tetragonal Mg23Sc8La (space group No. 123), (110) surface by r2SCAN meta-GGA -> surface energy γ 1.02 J/m2
monoclinic PaOI3 (space group No. 12), (10-1) surface by r2SCAN+rVV10 -> surface energy γ 0.14 J/m2
Sr4AcAsSe4 (space group I4/m), (001) surface by r2SCAN+rVV10 -> surface energy γ 0.56 J/m2
TlSrPb2SnV3O12 (space group P-1), (001) surface by r2SCAN meta-GGA -> surface energy γ 0.25 J/m2
NiNb2O6 (space group Pbcn), (011) surface by r2SCAN+U (remark: perhaps lowered by a distortion) -> surface energy γ 1.09 J/m2
monoclinic Ni2Mn (space group No. 12), (401) surface by r2SCAN meta-GGA -> surface energy γ 2.15 J/m2
orthorhombic TaYN2 (space group No. 62), (010) surface by r2SCAN meta-GGA -> surface energy γ 2.13 J/m2
alpha-PtZr, (010) surface by r2SCAN meta-GGA -> surface energy γ 1.73 J/m2
InSbSe3 (space group Pnma), (001) surface by r2SCAN+rVV10 -> surface energy γ 0.19 J/m2
hexagonal Au2Pt6YNaB2 (space group No. 191), (0001) surface by r2SCAN meta-GGA -> surface energy γ 1.23 J/m2
orthorhombic Si3O3N2 (space group No. 36), (221) surface by r2SCAN meta-GGA (remark: may be polar) -> surface energy γ 2.41 J/m2
tetragonal MnAgS2 (space group No. 122), (111) surface by r2SCAN meta-GGA -> surface energy γ 0.50 J/m2
monoclinic cesium dititanate (Cs2Ti2O5) (space group No. 12), (111) surface by r2SCAN meta-GGA -> surface energy γ 0.41 J/m2
orthorhombic MoLa15O16Se4S8 (space group No. 25), (001) surface by r2SCAN meta-GGA -> surface energy γ 0.76 J/m2
tetragonal Pt3Ge (space group No. 140), (112) surface by r2SCAN meta-GGA (remark: perhaps lowered by a distortion) -> surface energy γ 0.51 J/m2
tetragonal Ga4Co2Fe (space group No. 139), (110) surface by r2SCAN meta-GGA -> surface energy γ 1.52 J/m2
B6AsN4 (space group P3), (0001) surface by r2SCAN meta-GGA -> surface energy γ 0.06 J/m2
Mg5Bi2Se2 (space group I-42d), (101) surface by r2SCAN+rVV10 -> surface energy γ 0.71 J/m2
rhombohedral ScZnCuO3 (space group No. 160), (11-20) surface by r2SCAN meta-GGA -> surface energy γ 1.19 J/m2
cubic zinc disulfide (ZnS2) (space group No. 205), (511) surface by r2SCAN meta-GGA -> surface energy γ 0.43 J/m2
cubic Ta2Ba2O7 (space group No. 227), (311) surface by r2SCAN meta-GGA (remark: perhaps lowered by a distortion) -> surface energy γ 0.67 J/m2
tetragonal Bi2SnMg (space group No. 122), (110) surface by r2SCAN+rVV10 -> surface energy γ 0.49 J/m2
orthorhombic BiY2O2 (space group No. 38), (100) surface by r2SCAN meta-GGA (remark: perhaps lowered by a distortion) -> surface energy γ 0.74 J/m2
Sr2BeAs2 (space group Pmmn), (001) surface by r2SCAN+rVV10 -> surface energy γ 0.72 J/m2